Computed values

When TaCl5 adsorbed on bare Co(0001) (coverage 1.19 per nm², intact) is calculated with vdW-DF2, the minimum Ta-Co distance between adsorbate Ta and surface Co is 2.51 Å.